Task: estimate the ωB97M-V//r2SCAN+rVV10 result for Cl2 adsorbed on silicon (100)-(2×1) with one OH and one H on every dimer, the OH groups lined up on the same side of the row (coverage 0.85 per nm², reacted: split into 2 × Cl (on Si), 1 Cl-Cl bond opened) (remark: not checked against measurements; other products may be lower).
Answer: reactive adsorption energy from the gas (negative if exothermic) -3.91 eV

Task: estimate the r2SCAN+rVV10 result for F2 adsorbate on hydroxylated monoclinic HfO2(-111) with surface densities of 2.3 nm⁻² terminal OH, 2.3 nm⁻² bridging OH and 2.3 nm⁻² H2O (coverage 0.76 per nm², reacted: split into 2 × F (on Hf), 1 F-F bond opened) (remark: not checked against measurements; other products may be lower).
Answer: reactive adsorption energy from the gas (negative if exothermic) -4.03 eV

Task: estimate the rev-vdW-DF2 result for SiMe3(OEt) adsorbed on bare θ-TaN(0001), ending in Ta (coverage 1.12 per nm², reacted: split into SiC4H11O (on Ta), CH2 (on Ta) and H (on Ta), 1 Si-C and 1 C-H bonds opened) (remark: the same calculation in r2SCAN+rVV10 missed its lab check; the surface is metastable, as it has a lower form; other products may be lower).
Answer: reactive adsorption energy from the gas (negative if exothermic) -4.25 eV

Q: What does r2SCAN+rVV10 give for atomic S on beta-Si3N4(0001) with 6.0 NH2/nm² and 6.0 NH/nm² (coverage 0.67 per nm², reacted: NSH2 (with NH2 from the surface, on Si)) (remark: not checked against measurements; other products may be lower)?
A: The reactive adsorption energy from the gas (negative if exothermic) is -2.08 eV.

Task: estimate the rev-vdW-DF2//r2SCAN+rVV10 result for O2 adsorbed on Si0.5Ge0.5(100)-(2×1), with one Cl on each dimer atom (coverage 0.82 per nm², reacted: split into 2 × O (on Si), 1 O-O bond opened) (remark: not checked against measurements; one random arrangement of the alloy; other products may be lower).
Answer: reactive adsorption energy from the gas (negative if exothermic) -7.04 eV

Task: estimate the HSE06-D3//r2SCAN+rVV10 result for SiMe2Cl2 adsorbed on hydroxylated monoclinic ZrO2(-111), with 4.5 bridging OH per nm² (coverage 0.75 per nm², reacted: split into SiC2H6Cl (on O) and Cl (on Zr), 1 Si-Cl bond opened) (remark: not checked against measurements; other products may be lower).
Answer: reactive adsorption energy from the gas (negative if exothermic) -2.32 eV

Q: What does r2SCAN+rVV10 give for EtCOOH adsorbed on bare CoSi2(111), ending in a Si-Co-Si trilayer (coverage 0.91 per nm², reacted: split into C3H5O (on Co and Si) and OH (on Si), 1 C-O bond opened) (remark: not checked against measurements; other products may be lower)?
A: The reactive adsorption energy from the gas (negative if exothermic) is -1.96 eV.

Task: estimate the RPBE-D3//r2SCAN+rVV10 result for SiHCl3 on β-Ga2O3(010) with a fluorinated surface of 2.9 terminal and 8.7 bridging F per nm² (coverage 0.73 per nm², reacted: split into SiHFCl2 (with F from the surface, on Ga) and Cl (on Ga), 1 Si-Cl bond opened) (remark: not checked against measurements; the surface is metastable, as it has a lower form; other products may be lower).
Answer: reactive adsorption energy from the gas (negative if exothermic) -1.14 eV

Q: What does ωB97M-V//r2SCAN+rVV10 give for HF adsorbed on the hydroxylated (10-10) surface of wurtzite ZnO carrying 3.0 terminal OH, 3.0 bridging OH and 3.0 H2O per nm² (coverage 0.75 per nm², reacted: split into F (unbound) and H (on O), 1 F-H bond opened) (remark: not checked against measurements; other products may be lower)?
A: The reactive adsorption energy from the gas (negative if exothermic) is -0.82 eV.

Task: estimate the HSE06-D3//r2SCAN+rVV10 result for butanal adsorbed on dried amorphous SiO2, with strained, exposed Si and 1.4 free OH per nm² (coverage 0.69 per nm², reacted: its O on 1 Si, 1 of its C on 1 O, inserted into a surface bond, and in the surface 1 Si-O bond opened) (remark: the same calculation in r2SCAN+rVV10 missed its lab check; one small patch, and a learned potential made the glass; the surface is metastable, as it has a lower form; other products may be lower).
Answer: reactive adsorption energy from the gas (negative if exothermic) -2.52 eV

Task: estimate the RPBE-D3//r2SCAN+rVV10 result for ClF3 adsorbed on bare bixbyite In2O3(111) (coverage 0.56 per nm², reacted: split into F2Cl (on In and O) and F (on In), 1 Cl-F bond opened) (remark: not checked against measurements; other products may be lower).
Answer: reactive adsorption energy from the gas (negative if exothermic) -3.35 eV

Task: estimate the vdW-DF2 result for BCl3 on the bare (010) surface of orthorhombic NiSi (Pnma, b the shortest lattice parameter) (coverage 0.89 per nm², reacted: split into BCl2 (on Ni and Si) and Cl (on Si), 1 B-Cl bond opened) (remark: not checked against measurements; the thin slab distorts; the surface is metastable, as it has a lower form; other products may be lower).
Answer: reactive adsorption energy from the gas (negative if exothermic) -1.30 eV

Task: estimate the r2SCAN+rVV10 result for SF6(ads) on clean Ru(0001) (coverage 0.99 per nm², reacted: split into SF3 (on Ru) and 3 × F (on Ru), 3 S-F bonds opened) (remark: this method missed its lab check; other products may be lower).
Answer: reactive adsorption energy from the gas (negative if exothermic) -4.27 eV

Q: What does ωB97M-V//r2SCAN+rVV10 give for HCl on AlN(0001) covered by F at three-quarters of a monolayer, counted per top Al atom (coverage 1.00 per nm², reacted: split into Cl (on Al) and H (on F), 1 Cl-H bond opened) (remark: not checked against measurements; the slab has an unscreened polarization field; other products may be lower)?
A: The reactive adsorption energy from the gas (negative if exothermic) is -1.12 eV.

Q: What does rev-vdW-DF2 give for adsorbed SiH3Cl on the clean (001) surface of C54-TiSi2 (coverage 0.64 per nm², reacted: split into SiH3 (on Si and Ti) and Cl (on Ti), 1 Si-Cl bond opened) (remark: not checked against measurements; the thin slab distorts; the surface is metastable, as it has a lower form; other products may be lower)?
A: The reactive adsorption energy from the gas (negative if exothermic) is -2.32 eV.

Task: estimate the r2SCAN+rVV10 result for HCl(ads) on clean Ir(111) (coverage 0.98 per nm², reacted: split into Cl (on Ir) and H (on Ir), 1 Cl-H bond opened) (remark: this method missed its lab check; other products may be lower).
Answer: reactive adsorption energy from the gas (negative if exothermic) -1.51 eV

Task: estimate the r2SCAN+rVV10 result for SiH2(NMe2)2 adsorbed on bare Co(0001) (coverage 1.19 per nm², reacted: split into SiC4H13N2 (on Co) and H (on Co), 1 Si-H bond opened) (remark: this method missed its lab check; other products may be lower).
Answer: reactive adsorption energy from the gas (negative if exothermic) -2.91 eV

Task: estimate the r2SCAN+rVV10 result for trimethylgallium (TMGa) on clean Ta(110) (coverage 0.81 per nm², reacted: split into GaCH3 (on Ta) and 2 × CH3 (on Ta), 2 Ga-C bonds opened) (remark: this method missed its lab check; other products may be lower).
Answer: reactive adsorption energy from the gas (negative if exothermic) -4.06 eV

Task: estimate the rev-vdW-DF2//r2SCAN+rVV10 result for CF2 adsorbed on H-terminated Ge(100)-(2×1) with one H per dimer atom (coverage 0.78 per nm², reacted: CHF2 (with H from the surface, on Ge)) (remark: not checked against measurements; other products may be lower).
Answer: reactive adsorption energy from the gas (negative if exothermic) -2.57 eV

Task: estimate the HSE06-D3//r2SCAN+rVV10 result for SiHMe3 adsorbed on bare α-Al2O3(0001) (coverage 0.73 per nm², reacted: split into SiC2H7 (on Al and O) and CH3 (on Al), 1 Si-C bond opened) (remark: not checked against measurements; other products may be lower).
Answer: reactive adsorption energy from the gas (negative if exothermic) -1.36 eV

Q: What does vdW-DF2 give for N2O(ads) on clean W(110) (coverage 0.88 per nm², reacted: split into N2 (on W) and O (on W), 1 N-O bond opened) (remark: the same calculation in r2SCAN+rVV10 missed its lab check; other products may be lower)?
A: The reactive adsorption energy from the gas (negative if exothermic) is -5.45 eV.

Task: estimate the HSE06-D3//r2SCAN+rVV10 result for OH on H-terminated diamond(100)-(2×1), one H per dimer atom (coverage 0.99 per nm², reacted: OH2 (with H from the surface, unbound)) (remark: not checked against measurements).
Answer: reactive adsorption energy from the gas (negative if exothermic) -0.95 eV

Task: estimate the rev-vdW-DF2//r2SCAN+rVV10 result for SiMe3Cl adsorbed on GaN(0001), with OH on three in four of the top Ga atoms and H2O on the rest (coverage 0.95 per nm², reacted: split into SiC3H10O (with OH from the surface, unbound) and Cl (on Ga), 1 Si-Cl bond opened) (remark: not checked against measurements; the slab has an unscreened polarization field; the surface is metastable, as it has a lower form; other products may be lower).
Answer: reactive adsorption energy from the gas (negative if exothermic) -1.21 eV

Q: What does r2SCAN+rVV10 give for SiCl4 on unterminated 4H-SiC(11-20) (coverage 0.93 per nm², reacted: split into SiCl3 (on C and Si) and Cl (on Si), 1 Si-Cl bond opened) (remark: this method missed its lab check; other products may be lower)?
A: The reactive adsorption energy from the gas (negative if exothermic) is -3.18 eV.